Calculated properties

Cd1 Hg1 Te2 in No. 160 | PBE+D3(BJ) | energy of formation -0.2 eV per atom
Ge1 Si4 Ta2 W1 in No. 25 | r2SCAN meta-GGA | energy of formation 0.1 eV per atom
Hg1 Pb1 S2 in No. 187 | DFT (PBE) (remark: doubtful: it includes the strain energy of another functional's geometry) | energy of formation -0.2 eV per atom
dimercury dichloride in No. 225 | rev-vdW-DF2 | energy of formation -0.3 eV per atom [experiment: Hg2Cl2 (I4/mmm): formation enthalpy = -265.4 kJ/mol, or -0.6877 eV/atom (298 K)]
HfCoNiSi2 in I-4m2 | DFT (PBEsol) | energy of formation -0.8 eV per atom
Hf1 Nb1 O8 Ti2 in No. 89 | DFT (PBE) (remark: doubtful: it includes the strain energy of another functional's geometry) | energy of formation -3.1 eV per atom
Ge2 Sb3 Sc1 Se8 in No. 21 | DFT (PBE) (remark: doubtful: it includes the strain energy of another functional's geometry) | energy of formation -0.4 eV per atom
C1 Hf1 Si1 Sn1 in No. 156 | DFT (PBE) (remark: doubtful: it includes the strain energy of another functional's geometry) | energy of formation 0.4 eV per atom
Mo1 S4 W1, isolated sheet | optB86b-vdW | energy of formation -0.9 eV per atom
Ga4 N3 P1 in No. 156 | r2SCAN+rVV10 (remark: doubtful: it includes the strain energy of another functional's geometry) | energy of formation -0.5 eV per atom
WAg in Cmmm | DFT (PBEsol) | energy of formation 0.6 eV per atom
GeCP₂H₅I₃ in No. 38 | PBE+D3(BJ) (remark: doubtful: it includes the strain energy of another functional's geometry) | energy of formation 0.0 eV per atom